With r2SCAN, we obtain for Ce on Y's site in YAG (Y3Al5O12) (space group Ia-3d) a Bader charge on Ce for defect charge state q = +1 of 2.42 e, a Bader charge on Ce for defect charge state q = 0 of 2.13 e and a Bader charge on Ce for defect charge state q = -1 of 1.89 e.